{"compound": "Si vacancy near the SiO₂/relaxed Si₀.₂₅Ge₀.₇₅(001) interface", "system": "8.0 Å into Si₀.₂₅Ge₀.₇₅ from interface no. 1, site having 3 Ge and 1 Si atoms as bonding partners", "method": "TASK", "remark": "one site in one model; one charge is only metastable; includes a wider rearrangement of the stack; the carrier is trapped on other atoms nearby; not converged with the cell's size; the same calculation in HSE06 missed its lab check", "(+1/0) charge transition level above the VBM of Si₀.₂₅Ge₀.₇₅ [eV]": -0.21}